Task: estimate the r2SCAN+rVV10 result for the monoclinic Mg3Zn12GeF32(11-1) surface [C2].
Answer: surface energy per unit area 0.73 J/m^2

Task: estimate the DFT (r2SCAN) result for the monoclinic K3Er2IrS6(131) surface [C2/m].
Answer: surface energy per unit area 0.46 J/m^2

Task: estimate the DFT (r2SCAN) result for the (130) surface of BiGaO3 [Cmc21].
Answer: surface energy per unit area 0.69 J/m^2

Q: What does DFT (r2SCAN) give for the hexagonal MgHfS2(10-11) surface [P6_3/mmc]?
A: The surface energy per unit area is 1.26 J/m^2.

Q: What does DFT (r2SCAN) give for the triclinic Zn8Be8Ge16PN31(1-11) surface [P1] (remark: perhaps lowered by a distortion)?
A: The surface energy per unit area is 2.07 J/m^2.

Task: estimate the vdW-DF-cx result for the rhombohedral Sc2TaS6(0001) surface [R-3].
Answer: surface energy per unit area 0.22 J/m^2

Task: estimate the DFT (r2SCAN) result for the (110) surface of Zn3CrN4 [Pmn21] (no spin).
Answer: surface energy per unit area 1.09 J/m^2

Task: estimate the DFT (r2SCAN) result for the A15 Mo3Ga(211) surface [Pm-3n].
Answer: surface energy per unit area 2.89 J/m^2

Q: What does r2SCAN+rVV10 give for the rhombohedral KBa4Sr3Bi3Te3(13-41) surface [R3] (remark: may be polar)?
A: The surface energy per unit area is 0.67 J/m^2.

Task: estimate the DFT (r2SCAN) result for the D019 Zr3Al(10-10) surface.
Answer: surface energy per unit area 1.86 J/m^2

Task: estimate the DFT (r2SCAN) result for the monoclinic ordered Sc0.25Ga0.75N(31-3) surface [Cm].
Answer: surface energy per unit area 1.64 J/m^2

Task: estimate the DFT (r2SCAN) result for the rhombohedral Ta4Au4C3(0001) surface [R-3m].
Answer: surface energy per unit area 1.00 J/m^2